Calculated properties

reaction Ni(cyclo[C(CHCH3)CHCHCHCH])* → Ni* + cyclo[C(CHCH3)CHCHCHCH]* on Ni/Si-terminated NiSi(111) by r2SCAN+rVV10//rev-vdW-DF2 (remark: the same calculation in rev-vdW-DF2 missed its lab check; the saddle has no imaginary mode on a rigid slab; the surface itself rearranges; the saddle is mainly another motion than the bond's breaking) => transition-state energy relative to the adsorbed reactant 1.02 eV
gas-phase dissociation MeCp → C5H4 (SMILES [C]1C=CC=C1) + CH3, parent molecule: methylcyclopentadienyl radical by r2SCAN-D4//ωB97X-D3(BJ) (remark: not checked against measurements) => bond dissociation energy D_0 4.21 eV
amorphous SiO₂ with 4.1 OH/nm², reaction O-H* + Ru(cymene)(chd) → O-Ru(cymene)(chd·H)* (Ru(cymene)(chd) = (1,3-cyclohexadiene)(p-cymene)ruthenium) at a full inhibitor layer of bis(dimethylamino)dimethylsilane (bound by SiMe2(NMe2)2 + H* → SiC4H12N* + C2H7N; 2.1 per nm²), less one molecule per cell,, 1.45 nm² cell, gas at 10 Pa by transition-state theory on rev-vdW-DF2//r2SCAN+rVV10 (remark: not checked against measurements; one patch of a glass that a learned potential made; the reference layer relaxed to a lower form; the slab has a lower form; with estimated vibrations) => Arrhenius activation energy of the reaction from the adsorbed state at 250 °C 0.89 eV, log10 of the forward rate constant from the adsorbed state (s⁻¹) at 250 °C 3.4, log kb (base 10, backward reaction, s⁻¹) at 250 °C 12.5, log10 of the forward rate per site in s⁻¹ at 250 °C, ignoring the reverse reaction -4.3
a shorted capacitor of wurtzite Al0.75Sc0.25N (0001) between Zr-ended ZrB2(0001) electrodes, 8 cation planes thick, ordered alloy with zigzag chains of the rarer cation, AlB2-type ZrB2 strained to fit the film, abrupt single-domain model by TASK on r2SCAN+rVV10 geometries (remark: the same calculation in HSE06 missed its lab check; carriers spilled into the film in r2SCAN+rVV10, so barriers and fields reflect a pinned band edge, not the interface) => φBn at the interface where P points from the electrode into the film 0.14 eV, conduction-band offset from the electrode Fermi level (P toward the interface) 2.34 eV, hole injection barrier at the electrode from which the polarization points away 4.80 eV, depth of the valence-band maximum below the electrode Fermi level (P toward the interface) 2.60 eV
Cu(hfac)2 adsorbed on Al-terminated θ-CuAl2(001), hfac: hexafluoroacetylacetonate by rev-vdW-DF2 (remark: this method missed its lab check on binding energies) => harmonic Gibbs free energy of adsorption at 10 Pa and 200 °C -4.64 eV, harmonic Gibbs free energy of adsorption at 10 Pa and 300 °C -4.31 eV, harmonic Gibbs free energy of adsorption at 10 Pa and 400 °C -3.98 eV
corundum (alumina), N interstitial, in its lowest form at each charge by HSE06 hybrid DFT (remark: not checked against measurements) => formation energy change ΔE_form at the VBM for defect charge -1 and a -1.5% hydrostatic change in cell volume 235 meV, formation energy change ΔE_form at the VBM for defect charge -1 and a +1.5% hydrostatic change in cell volume -230 meV, change in defect formation energy at -2% biaxial strain in the (001) plane for charge state -1, with the Fermi level at the VBM 432 meV, change in defect formation energy at +2% biaxial strain in the (001) plane for charge state -1, with the Fermi level at the VBM -667 meV, formation energy at -1% strain under [100] uniaxial stress relative to the unstrained crystal, charge state -1, energetically most favourable orientation, Fermi level at the valence band maximum 38 meV, formation energy at +1% strain under [100] uniaxial stress relative to the unstrained crystal, charge state -1, energetically most favourable orientation, Fermi level at the valence band maximum -169 meV
wurtzite aluminum nitride, N-site C adjacent to Al-site Ti, in its lowest form at each charge by r2SCAN meta-GGA (remark: not checked against measurements) => donor level (0/+1) above Ev 0.24 eV, d(ET − EV)/dp, +1/0 level -1 meV/GPa, d(EC − ET)/dp, +1/0 level 43 meV/GPa
dissociation of adsorbed Ta(NH₂)Cl to adsorbed TaCl and NH₂ on N-terminated ε-TaN(10-11) by harmonic transition-state theory on RPBE//rev-vdW-DF2 => log10 of the forward rate constant in s⁻¹ at 200 °C 6.0, log10 of the forward rate constant in s⁻¹ at 300 °C 7.2, log10 of the forward rate constant in s⁻¹ at 400 °C 8.1, log10(k_rev/s⁻¹) at 300 °C, per site at unit coverages 6.7
GaP in F-43m, in tension along [111], other stresses relaxed by r2SCAN meta-GGA => minimum eigenvalue of the acoustic tensor at 15% tensile strain 6.8 GPa
H at the Σ7 (321)[-111] symmetric tilt grain boundary in fcc Cu, one solute atom per 0.96 nm² by GGA-PBEsol (remark: only its sign in r2SCAN was checked against measurements) => free-surface minus interface segregation energy per solute atom (Rice-Wang, negative = embrittling), with the most stable site on either fracture surface -0.51 eV
monoclinic zirconia in #14, H diffusing interstitially, path: the lowest for long-range travel within one plane, charge +1 by r2SCAN meta-GGA (remark: a rival form or path lies close; not checked against measurements) => migration volume (positive if pressure raises the barrier) 1.6 Å3, rate of change of the diffusion barrier with equibiaxial tensile strain in the (001) plane -1 meV/%, strain coefficient of the migration energy under uniaxial tension along [100] 0 meV/%
interstitial O₂ molecule in amorphous In-Ga-Zn oxide (In:Ga:Zn = 2:1:2), mean over sites beside voids by r2SCAN meta-GGA (remark: a learned potential made the glass; not checked against measurements, and a related check on crystals missed) => transition level (-2/0) below Ec 0.21 eV, acceptor level (-1/0) below Ec 0.36 eV, double acceptor level (-2/-1) below Ec 0.05 eV
gas-phase reaction MoO2Br2 + HOSiH2OSiH2OH → MoO2(OSiH2OSiH2OH)Br + HBr, second reactant: a molecular model of a pair of neighbouring silanols; surface modeled: silica by ωB97M-V//ωB97X-D3(BJ) (remark: another of the model's groups binds in the highest saddle, which may lie too low) => Eckart-barrier tunneling enhancement factor at the highest saddle point at 100 °C 1.1, Eckart-barrier tunneling enhancement factor at the highest saddle point at 200 °C 1.1, Eckart-barrier tunneling enhancement factor at the highest saddle point at 300 °C 1, Eckart-barrier tunneling enhancement factor at the highest saddle point at 400 °C 1
adsorbate-free TiN(100) versus a-Si₃N₄ with coverages of 4.3 NH₂ nm⁻² and 4.3 NH nm⁻², initial uptake of tricarbonyl(1,3-cyclohexadiene)ruthenium after the inhibitor pyridine (100 Pa; a full layer wherever it stays), precursor at 10 Pa by transition-state theory on optB88-vdW//r2SCAN+rVV10 (no better than guessing on published processes) (remark: r2SCAN+rVV10 missed its lab check on sticking probabilities; first steps on ideal surfaces, not a film's selectivity; one patch of a glass that a learned potential made; the limits are for a further step that takes 1 s or no time; the slab has a lower form; this approach missed its lab check on selectivity; uptake on TiN(100) is rough) => lower limit of lg(r_TiN(100)/r_Si₃N₄) at 150 °C -16.2, lower limit of lg(r_TiN(100)/r_Si₃N₄) at 250 °C -15.9, lower limit of lg(r_TiN(100)/r_Si₃N₄) at 350 °C -15.7, upper limit of lg(R_TiN(100)/R_Si₃N₄) at T = 150 °C -11.7, upper limit of lg(R_TiN(100)/R_Si₃N₄) at T = 250 °C -9.9, upper limit of lg(R_TiN(100)/R_Si₃N₄) at T = 350 °C -8.6
the gas-phase dissociation SnPhCl3 → SnPhCl2 + Cl by PBE0-D3(BJ)//ωB97X-D3(BJ) (remark: not checked against measurements) => bond dissociation energy D_0 3.69 eV
Hf₀.₅Zr₀.₅O₂ (polar orthorhombic Pca2₁) doped with Dy on 6.25% of the cation sublattice and charge-balanced by vacancies on 1.56% of O sites, stress-free, one quasi-random Hf15Zr15Dy2O63 cell, uniform polarization reversal through the tetragonal structure by r2SCAN meta-GGA (remark: not checked against measurements) => barrier height for polarization switching 48.3 meV per formula unit, relative energy of the reversed state (initial state = 0, dopants not redistributed) 17.6 meV per formula unit, Ps along c (ΔP/2) 47.2 μC/cm²